Simulation summary

SCAN gives Li2BaNb2O7 (I4/mmm) an energy of formation of -2.88 eV per atom.
HSE06 predicts that Mg4CrSTe4 (#82) (remark: doubtful: it includes the strain energy of another functional's geometry) has an energy of formation of -0.96 eV per atom.